Computed values

Mg5ZnO6 in C2/m, +3% shear strain between [001] and [010]
functional: HSE06@PBE
calculated Eg: 5.47 eV

monoclinic Co2 Fe1 Mn1 in P2/m, monoclinic, (010) biaxial strain, ε∥ = +2.4%, ε⊥ = 0
functional: PBEsol
magnetization M: 2.13 μ_B/atom

wurtzite magnesium selenide
functional: PET-OMat-S (machine-learned potential)
average volume per atom: 27.0 A^3/atom

Bi2 S1 Se1 Te1, atomically thin sheet
functional: LAK
reciprocal of the direction-averaged inverse hole effective mass: 0.293 m₀

tetragonal Ga2 Li2 Na1 in I4/mmm, tetragonal
functional: PBE
average volume per atom: 22.0 A^3/atom

rocksalt tin(II) selenide
functional: PBE
remark: doubtful: it includes the strain energy of another functional's geometry
structural energy difference relative to the Pnma form: -2.66 meV/atom

rhombohedral ordered In0.2Ga0.8N in R3m, rhombohedral, (0001) in-plane biaxial strain of +3%
functional: r²SCAN
calculated Eg: 1.07 eV
experiment: In0.2Ga0.8N (alloy, P63mc): band gap 2.4 eV (film, 298 K, n-type, corrected for Fermi energy using interpolated electron mass, resonant Raman scattering)

orthorhombic Cr1 Cu1 S4 Ti1 in Imma, orthorhombic
functional: r²SCAN
density of states N(E) averaged over approximately EF ± 0.4 eV: 0.155 states/eV per atom
spin polarisation of the electronic states near the Fermi level: 20.61 %
largest on-site spin moment: 2.976 Bohr magnetons

rhombohedral Ge1 N8 Si4 Zr1 in R3m, rhombohedral, (11-20) in-plane biaxial strain of +2%
functional: SevenNet-l3i5+D3(BJ) (machine-learned potential)
average volume per atom: 9.8 A^3/atom

rhombohedral ordered Ta0.4Nb0.6N in R-3m, rhombohedral, under an applied pressure of 5 GPa
functional: PBEsol
average volume per atom: 10.4 A^3/atom

Bi4S3Te3, sheet
functional: revPBE+D3(BJ)
VBM depth below vacuum: 5.73 eV

GeSiCSn in P3m1, at 4 GPa
functional: PBEsol
volume change: -4.041 %

MgScGaO4 in R3m, +1% uniaxial strain along [0001]
functional: PBEsol
average volume per atom: 11.3 A^3/atom

tetragonal lutetium orthoniobate in P-4m2, tetragonal, under an applied pressure of 20 GPa
functional: PBE
calculated Eg: 1.30 eV

rhombohedral Mn4 Ti2 V1 W1 in R-3m, rhombohedral
functional: revPBE
magnetization M: 0.07 μ_B/atom

bcc indium metal
functional: PBE
density of states N(E) averaged over approximately EF ± 0.4 eV: 0.477 states/eV per atom

monoclinic Re1 S2 Te2 V1 in Pm, monoclinic, in the unit cell of MoReS2Te2
functional: PBE+D3(BJ)
density of states N(E) averaged over approximately EF ± 0.4 eV: 0.551 states/eV per atom

orthorhombic Cu3 Rh1 in Cmmm, orthorhombic, (001) in-plane biaxial strain of +1.5%
functional: PBEsol
average volume per atom: 12.2 A^3/atom

Hf2CrN3 in C2/m, Immm order
functional: LDA
density of states N(E) averaged over approximately EF ± 0.4 eV: 0.337 states/eV per atom
spin polarisation of the electronic states near the Fermi level: -13.97 %
largest on-site spin moment: 2.137 Bohr magnetons

MoSnTe4 in P3m1
functional: LDA
remark: doubtful: it includes the strain energy of another functional's geometry
formation enthalpy: 0.03 eV atom⁻¹

Ta3Nb3Sn2 in Pmm2, +2% uniaxial strain along [100], other dimensions held
functional: PBEsol
calculated Eg: 0.00 eV

monoclinic Ga1 N2 Y1 in Cm, monoclinic
functional: PBE0@PBE
calculated Eg (direct): 3.633 eV

Li2ScSbS4 in C2/m
functional: LDA
reciprocal of the direction-averaged inverse hole effective mass: 0.564 m₀

O1-nickel(IV) oxide
functional: PET-OMAD-S+D3(BJ) (machine-learned potential)
lowest optical-branch frequency at the BZ center (negative for an imaginary mode): 481.6 cm⁻¹